Computed values

crystal  symmetry  system  theory  remark  result
gaseous di-sec-butylamine (HNsBu2)  -  C atom (bonded to 3 H and C; the highest in binding energy of 3 such), isolated molecule  PBEsol ΔSCF on r²SCAN+rVV10 geometries  -  C 1s BE (vs. E_vac, one-point calibration to experiment) 290.55 eV; C 1s CLS relative to C coordinated to 4 H in an isolated CH4 molecule -0.29 eV
[VF3(OH)(H2O)2] (solvent: water)  -  distorted octahedral, S = 1/2  B3LYP-D4/C-PCM with no outer waters  -  max. harmonic vib. freq. 3826 cm-1
stack of 3 WSe2 monolayers arranged AbA, BcB, CaC from bottom to top  -  bottom-up stacking notation, uppercase anions  rev-vdW-DF2  not checked against measurements  ΔV (electrostatic potential averaged over atomic sites, layer 2 − layer 1, counted from the bottom) -42.7 mV; ΔV (electrostatic potential averaged over atomic sites, layer 3 − layer 2, counted from the bottom) -62.0 mV
bixbyite In2O3  No. 206  titanium substitutional on indium, indium site of C2 point symmetry, charge q = +1, scattering from mobile carriers omitted, [defect] = 1 × 10²⁶ m⁻³  r²SCAN + T-matrix and Boltzmann transport  this method missed its lab check on dopants that give free carriers  average phonon-defect scattering rate at 0.5 THz due to the mass difference only 0.0052 ns⁻¹; average phonon-defect scattering rate at 1 THz due to the mass difference only 0.080 ns⁻¹; average phonon-defect scattering rate at 1.5 THz due to the mass difference only 0.39 ns⁻¹; average phonon-defect scattering rate at 2 THz due to the mass difference only 1.2 ns⁻¹; average phonon-defect scattering rate at 3 THz due to the mass difference only 6.4 ns⁻¹; average phonon-defect scattering rate at 4 THz due to the mass difference only 25 ns⁻¹
single O_Si defect 0.5 Å beneath the Si-terminated t-WSi2(112) surface  -  O does not stay on-site when relaxed  BEEF-vdW on rescaled rev-vdW-DF2 geometries  the same calculation in rev-vdW-DF2 missed its lab check on pure metals  reaction energy for substituting O for Si, consuming H2O(g) and releasing H2(g) and Si(s) 0.03 eV; seg. energy (ref. like site at depth 4.4 Å, negative favors this site) -3.55 eV
dissociative electron capture by gaseous TeCl2 to give TeCl + Cl⁻  -  -  CCSD(T)//ωB97X-D3(BJ)  not checked against measurements  thermochemical threshold at 0 K -1.02 eV
theta-Al2Cu  -  chromium substitutional on copper  RPBE  not checked against measurements  trace of the relaxation volume tensor 3.1 Å³; local magnetic moment on the solute atom 2.1 μB; total magnetization change on defect formation 2.5 μB; formation energy sensitivity to equibiaxial tensile strain in the (001) plane, ∂E_form/∂ε -45 meV/%; strain derivative of the defect formation energy under uniaxial tension along [100] -14 meV/%
the reaction Ru(EtCp)(dmpd)* → Ru(EtCp)* + dmpd* on Ru(0001) precovered with 0.6 dmpd per nm²  -  1.59 nm² cell, dmpd: 2,4-dimethylpentadienyl  r²SCAN+rVV10//rev-vdW-DF2  the same calculation in rev-vdW-DF2 missed its lab check on clean surfaces' barriers; the path may rise further; any barrier to entering the layer is left out; only an estimate, as no saddle converged; further bonds break past the saddle  ETS − E(gas-phase reactant) -0.69 eV
[Zr(C4H3O6)(OH)(H2O)4] (solvent: water)  -  dodecahedral, singlet, ligand bound by 1 alcohol O and 2 carboxyl O, protonated at alcohol O; ligand, in any protonation state: L-tartrate  B3LYP-D4/C-PCM with 12 explicit outer waters  -  mean bond length from Zr to the ligand's alcohol O 2.070 Å; mean Zr–O_carboxyl distance 2.239 angstrom; mean Zr–O(hydroxo) distance 2.105 angstrom; mean bond length ⟨Zr–Ow⟩ 2.310 angstrom; count of donated hydrogen bonds to outer-sphere water 7; number of H-bonds accepted from outer-shell waters 7
surface reaction MoO(ads) → Mo(ads) + O(ads) on Si-terminated Mo5Si3(110)  -  -  optB88-vdW//rev-vdW-DF2  this method puts whole depositions too far uphill  reaction energy for separately adsorbed reactants and products 0.20 eV
tricarbonyl(2,3-dimethylbutadiene)ruthenium adsorbed on amorphous HfO2 with 6.7 OH per nm²  -  non-dissociative adsorption, θ = 0.84 nm⁻²  r²SCAN+rVV10  one small patch, and a learned potential made the glass  adsorption-induced deformation energy of the surface 0.02 eV; adsorbate distortion energy 0.03 eV; interaction energy between the deformed adsorbate and the deformed surface -1.11 eV; nonlocal correlation contribution to the adsorption energy (dispersion) -0.73 eV
the gas-phase ion-pair formation e⁻ + BCl3(SMe2) → BCl3⁻ + Me2S⁺ + e⁻  -  -  B2GP-PLYP-D3(BJ)//ωB97X-D3(BJ)  not checked against measurements  thermochemical threshold at 0 K 8.73 eV
CCN adsorbed on Al/Rh-terminated RhAl(110)  -  -  rev-vdW-DF2  -  minimum adsorbate–surface C–Al distance 1.98 angstrom; minimum adsorbate–surface C–Rh distance 2.37 angstrom; intra-adsorbate C–C bond length 1.40 angstrom; C–N bond length in the adsorbate 1.17 angstrom
gas-phase reaction Cu(triaz) → Cu + triaz  -  triaz: 1,3-diisopropyltriazenido  a collision-limit estimate on PBE0-D3(BJ)  not checked against measurements  log10 of an upper bound on the high-pressure rate constant in s⁻¹ at 200 °C -9.6; log10 of an upper bound on the high-pressure rate constant in s⁻¹ at 300 °C -4.9; log10 of an upper bound on the high-pressure rate constant in s⁻¹ at 400 °C -1.6
SiFCH3* → CH3* + SiF* on the Si-terminated (10-11) surface of hexagonal MoSi2  -  -  optB88-vdW//rev-vdW-DF2  not checked against measurements  reaction energy for separately adsorbed reactants and products 0.00 eV
RhBr(g) + e⁻ → Rh(g) + Br⁻(g)  -  -  ωB97M-V//ωB97X-D3(BJ)  not checked against measurements; a ground state's spin is unsure; an atom's spin-orbit lowering may be too small  thermochemical threshold at 0 K -0.03 eV
cluster of 2 Ir atoms on Mo(110) precovered with 0.5 ML of O at threefold sites in a (2×1) pattern  -  lowest-energy motif found, surface reactions not excluded  r²SCAN+rVV10  it reacts with the surface, and a lower structure may well be missing  shortest intracluster Ir–Ir distance 2.57 angstrom; minimum distance to surface O atoms 2.20 angstrom; Bader net charge on the supported cluster (positive = electron-deficient) -1.02 e; net Hirshfeld spin moment of the cluster 0.0 μB; binding energy of the cluster to the surface, relative to the free cluster in the same frozen geometry (positive if bound) 9.62 eV
Ru substituting for Ir at the Σ3 (112)[1-10] symmetric tilt grain boundary in CsCl-type IrAl  -  one solute atom per 0.88 nm²  r2SCAN meta-GGA  not checked against measurements  free-surface minus interface segregation energy per solute atom (Rice-Wang, negative = embrittling), with the most stable site on either fracture surface 0.39 eV; ΔW_sep (solute at its lowest-energy fracture-surface site) 0.07 J/m²; surface segregation energy from a substitutional site in bulk IrAl, solute at its most stable site on either fracture surface (negative if bound) 0.55 eV
a single Cu adatom on Ta(110) with Mg in a quarter of its top layer  -  -  transition-state theory on r²SCAN+rVV10  not checked against measurements; the added element's arrangement is assumed  Γ_hop per path in the easiest direction at 25 °C 0.19 s⁻¹; Γ_hop per path in the easiest direction at 100 °C 84 s⁻¹; Γ_hop per path in the easiest direction at 250 °C 87000 s⁻¹; Γ_hop per path in the easiest direction at 400 °C 4e+06 s⁻¹
gaseous RuO2F2  -  name: difluorodioxoruthenium  ωB97X-D3(BJ)  -  energy of zero-point vibrations 0.298 eV; ω_min (harmonic) 182 cm-1; ω_max (harmonic) 1099 cm-1
Si-doped polar orthorhombic Hf0.5Zr0.5O2 (Pca2₁) with Si on 3.12% of cation sites  -  0 GPa, Zr16Hf15SiO64 quasirandom supercell, single configuration  DFT-LDA  -  ⟨ε^S⟩, static relative permittivity 22.8; clamped static relative permittivity along a (long axis) 20.1; static relative permittivity εr along the b axis at constant strain 24.5; polar-axis (c) static dielectric constant, strain-clamped 23.6
amorphous Ta2O5 with 4.7 OH/nm²  -  H2O adsorbed on a full inhibitor layer of aniline (bound by aniline + OH* → C6H6N* + H2O; 3.9 per nm²), cell footprint 1.27 nm²  r²SCAN+rVV10  this method missed its lab check on layers' densities and losses; one patch of a glass that a learned potential made; the slab has a lower form  molecular adsorption energy, E(surface + molecule) − E(surface) − E(molecule) -0.92 eV
gaseous AsH2Et  -  name: ethylarsine  ωB97M-V//ωB97X-D3(BJ)  -  ionisation energy (vertical) 9.38 eV; adiabatic ionisation potential (AIP) 8.79 eV
the aqueous cleavage of the Si-N bond of Si(NH2)2(OH)-NH2 (a cluster model of silicon nitride) by OH⁻  -  3 further explicit waters, etchant at 1 mol/L, associative path  PBE0-D3(BJ)/SMD//B3LYP-D4  this method missed its lab check; the change with temperature is unreliable; ωB97M-V's Si-N barriers are far below those from measured etch rates  log10(k_Eyring/s⁻¹) per bond at 80 °C with 1 mol/L etchant 1.3